GGA-PBEsol predicts that a (112̄0)-oriented surface of HfVN₂ [P6̄m2, #187] (8.9 Å thick layer) has a density of states within about 0.2 eV of the Fermi level of 0.564 states/eV per atom.
GGA-PBEsol gives a (001)-oriented surface of MoPt2-type VPt₂ (12.6 Å thick layer) a density of states within about 0.2 eV of the Fermi level of 1.121 states/eV per atom.
PBE+D3(BJ) predicts that a sheet of NbSn2S4Se2 [Cm] (2 layers) has a density of states within about 0.2 eV of the Fermi level of 0.222 states/eV per atom.
GGA-PBE gives a (101̄0)-oriented surface of L11 PtCu (3.9 Å thick layer) a density of states within about 0.2 eV of the Fermi level of 0.844 states/eV per atom.